{"compound": "OH-terminated amorphous SiO2 (4.1 OH nm⁻²)", "system": "reaction [C2H3O2]* + MoO2Br2 → Br* + [C2H3O2]MoO2Br at a full inhibitor layer of acetic acid (bound by AcOH + OH* → C2H3O2* + H2O; 3.4 per nm²), less one molecule per cell,, 1.45 nm² surface unit cell, gas-phase pressure of 10 Pa", "method": "transition-state theory on optB88-vdW//r²SCAN+rVV10", "remark": "not checked against measurements; one patch of a glass that a learned potential made; the slab has a lower form; with estimated vibrations", "log10(k/s⁻¹) from the adsorbed state at 400 °C": -0.4}